{"formula": "GeSi5", "sg": "No. 119", "xc": "PBE", "lattice constant a [Å]": 3.904, "lattice constant c [Å]": 16.55, "density [g/cm³]": 2.805, "mean distance to the nearest neighbour [Å]": 2.383, "shortest distance from Si to its first shell of neighbours [Å]": 2.375, "longest distance from Si to its first shell of neighbours [Å]": 2.416}
{"formula": "ordered CdGeS0.5Se0.5Te", "sg": "No. 6", "xc": "rev-vdW-DF2", "density of states at the Fermi level [states/eV per atom]": 0.147}
{"formula": "ordered Sn0.6Si0.4", "sg": "No. 8", "xc": "LAK", "theoretical smallest direct gap [eV]": 0.856}
{"formula": "IrMnNaO4", "sg": "No. 95", "xc": "PBE+U", "magnetic moment [μB/atom]": 0.43}
{"formula": "Pb2HfTiO6", "sg": "I4/m", "case": "-1.6% biaxial strain in the (001) plane", "xc": "PBEsol", "volume [Å³/atom]": 12.6}
{"formula": "ordered W0.25Mo0.75S2", "sg": "No. 25", "case": "(010) in-plane biaxial strain of +2%", "xc": "LDA", "electron effective mass [m_e]": 0.60}
{"formula": "ScYB2N4", "sg": "No. 8", "xc": "r2SCAN", "theoretical band gap [eV]": 0.96}
{"formula": "AlGa5N6", "sg": "No. 146", "case": "-2.4% biaxial strain parallel to (0001), zero out-of-plane strain", "xc": "PBEsol", "remark": "doubtful: two programs disagree under PBEsol", "energy relative to the unstrained cell [meV/atom]": 20.77}